When NH4Cl phase III is calculated with r2SCAN, the elastic stiffness c66 is 13.6 GPa.